Simulation summary

tetragonal (P42/nmc) ZrO₂ co-doped with La on 6.25% and Ge on 3.12% of the cation sites, with compensating vacancies on 1.56% of the O sites (stress-free, Zr₂₉La₂GeO₆₃ SQS supercell, one configuration) was studied in r2SCAN+rVV10, where its mean Bader charge of La equals 2.16 e, its mean Bader charge of Zr equals 2.69 e, its mean Bader charge of Ge equals 2.48 e and its mean Bader charge of O equals -1.35 e.

the gas-phase reaction ZnCl(O2CH) → ZnHCl + CO2 was studied in ωB97M-V//PBE0-D3(BJ) in PySCF (remark: not checked against measurements), where its activation enthalpy at 298 K (one step) equals 150.9 kJ/mol.

A Zn atom (bonded to 4 O; 3.56 Å from the defect) at an O vacancy holding two H (charge 0; as two H on metals; the missing O was bonded to 2 In and 1 Ga; nearest metals Ga at 1.8 Å, In at 2.1 Å, Zn at 3.0 Å, In at 3.2 Å and Zn at 3.4 Å) in a-InGaZnO (In:Ga:Zn = 5:1:6) was studied in HSE06 on r2SCAN geometries (remark: such values missed their lab check; a learned potential made the glass; includes a lasting rearrangement of the glass), where its quadrupole coupling C_Q of ⁶⁷Zn equals 17.8 MHz.

the removal of CF₃ from gaseous In(CF₃)₂ to leave In(CF₃) was studied in B2GP-PLYP-D3(BJ)//ωB97X-D3(BJ) (remark: not checked against measurements), where its bond dissociation energy at 0 K equals 0.74 eV.

Within LAK on r2SCAN geometries, an O atom (bonded to 1 In and 3 Ga; to 1 In and 2 Ga without the defect; 2.91 Å from the defect) at an O vacancy holding two H (charge 0; as two H on metals; the missing O was bonded to 3 Ga; nearest metals Ga at 1.8 Å, Ga at 2.0 Å, Ga at 2.4 Å, Ga at 2.8 Å and Zn at 3.2 Å) in amorphous In-Ga-Zn oxide (In:Ga:Zn = 1:4:1) (remark: such values missed their lab check; a learned potential made the glass) is found to have a quadrupole coupling C_Q of ¹⁷O of 4.79 MHz.

Sn impurity in Ti₂N in P4₂/mnm, no. 136 (chemical-potential range limited by precipitation of the pure elements or by vacancies forming spontaneously, without other compounds as competing phases) was studied in DFT (r2SCAN) (remark: this method missed its lab check; this route is in doubt), where its equilibrium activation energy of diffusion by Ti vacancies, from its most stable site (Ti-rich) equals 4.81 eV and its equilibrium activation energy of diffusion by Ti vacancies, from its most stable site (N-rich) equals 2.60 eV.

Within r2SCAN with semicore states, an O atom (bonded to 1 In and 2 Zn at 1.88 to 2.07 Å) in non-crystalline In-Zn oxide of metal composition In:Zn = 2:1 (defect-free quenched configuration #2) (remark: such values missed their lab check; a learned potential made the glass; the sign means little, as η is near 1) is found to have a quadrupole coupling C_Q of ¹⁷O of 2.39 MHz.

A substitutional Na impurity at the Hf site in monoclinic HfO₂ (μ_tot(q = +1) = 2 μB, μ_tot(q = 0) = 1 μB) was studied in DD-r2SCAN (remark: the same atoms are lower as another defect; such values missed their lab check), where its relaxation energy (charge 0, from the geometry of charge +1) equals 1.61 eV.